DFT results

According to RPBE//r²SCAN+rVV10, the reaction O-Ta(NMe2)2(OH)2* + H2O → O-Ta(NMe2)(OH)3* + HNMe2 (co-reactant's ligand exchange; following O-H* + Ta(NMe2)5 → O-Ta(NMe2)4* + HNMe2 and then O-Ta(NMe2)4* + H2O → O-Ta(NMe2)3(OH)* + HNMe2 and then O-Ta(NMe2)3(OH)* + H2O → O-Ta(NMe2)2(OH)2* + HNMe2; the grafted Ta is bonded to one O and one OH of the surface) on (101) surface of α-cristobalite SiO2 with 4.9 Q³ silanols per nm² (1.63 nm² cell) (remark: not checked against measurements) has a pre-reaction adsorption energy (negative = energetically favorable) of -0.25 eV, a final-state energy with the by-product desorbed, referenced to the isolated reactants of -0.38 eV, a net energy change from isolated reactants to isolated products at the most favorable site examined of -0.74 eV, a reaction energy from isolated reactants to adsorbed products (before desorption) of -0.98 eV and a ΔE for desorption of the volatile product of 0.60 eV. According to rev-vdW-DF2//r²SCAN+rVV10, the reaction GeH3SiH3(g) → GeH2SiH3* + H* (dissociative adsorption) at neighbouring atoms of two dimers in one row (bare Si and bare Si) on Si(001)-(2×1) with all other surface sites capped by H (2.36 nm² cell) (remark: not checked against measurements) has a ΔE_ads before reaction (negative if bound) of -0.63 eV and an energy of reaction, from isolated reactants to product of -2.74 eV. At the rev-vdW-DF2//r²SCAN+rVV10 level, the etch step *AlBr + *O + HBr(g) → *AlBr-Br + *O-H (HBr splitting its H-Br bond; once the site has reacted with 1 HBr) on bare (0001) surface of α-Al2O3 (1.37 nm² cell) (remark: not checked against measurements) shows an energy of adsorption before reaction (negative = favourable) of -0.94 eV. According to ωB97M-V//r²SCAN+rVV10, the reaction ZrCp(NMe2)3 → Zr(C5H5)(NMe2)2* + NMe2* (dissociative adsorption) on bare monoclinic HfO2(-111) (1.31 nm² cell) (remark: not checked against measurements; a more strongly bound state lies off this path) has a ΔE_ads before reaction (negative if bound) of -3.16 eV.